Simulation summary

r2SCAN + SOC gives Ti2FePdPt2Al2 [#115] an orbital moments (spins along c, Fe) of 0.017 μB and an orbital moments (spins along a, Fe) of 0.018 μB.
r2SCAN + SOC predicts that MnPdAs [Pnma] has an orbital moments (spins along b, Mn) of 0.008 μB and an orbital moments (spins along c, Mn) of 0.008 μB.
r2SCAN + SOC gives Mn2Pd2Au [#12] an orbital moments (spins along b, Mn) of 0.008 μB, an orbital moments (spins along [1 0 0.23], Mn) of 0.013 μB, an orbital moments (spins along [1 0 0.23], Pd) of 0.009 μB and an orbital moments (spins along [1 0 0.23], Au) of 0.008 μB.
r2SCAN + SOC gives Co2NiAl [#119] an orbital moments (spins along c, Al) of -0.002 μB, an orbital moments (spins along a, Ni) of 0.030 μB and an orbital moments (spins along a, Al) of -0.002 μB.
r2SCAN + SOC predicts that NbVCo [#74] has an orbital moments (spins along c, Co) of 0.048 μB.
r2SCAN + SOC predicts that FeCoB [#62] has an orbital moments (spins along b, Fe) of 0.051 μB, an orbital moments (spins along b, B) of -0.001 μB, an orbital moments (spins along c, Fe) of 0.048 μB and an orbital moments (spins along c, B) of -0.002 μB.
r2SCAN + SOC gives FeVSe4 [#8] an orbital moments (spins along [−0.62 0 1], Fe) of 0.048 μB, an orbital moments (spins along [−0.62 0 1], V) of -0.003 μB, an orbital moments (spins along [0.39 0 1], Fe) of 0.053 μB and an orbital moments (spins along [0.39 0 1], V) of -0.011 μB.
r2SCAN + SOC gives Ni12IrZn3 [#123] an orbital moments (spins along c, Ir) of 0.096 μB and an orbital moments (spins along a, Ir) of 0.131 μB.
r2SCAN + SOC gives VMn2Ni9 [P4/mmm] an orbital moments (spins along c, Mn) of 0.013 μB and an orbital moments (spins along a, Mn) of 0.013 μB.
r2SCAN + SOC gives Y2CoPt [#38] an orbital moments (spins along c, Pt) of 0.018 μB, an orbital moments (spins along b, Co) of 0.086 μB and an orbital moments (spins along b, Pt) of 0.028 μB.
r2SCAN + SOC predicts that Pd6PtAg [P4/mmm] has an orbital moments (spins along c, Pt) of 0.160 μB and an orbital moments (spins along a, Pt) of 0.245 μB.
r2SCAN + SOC predicts that Co3Pt [#139] has an orbital moments (spins along c, Pt) of 0.090 μB and an orbital moments (spins along a, Pt) of 0.096 μB.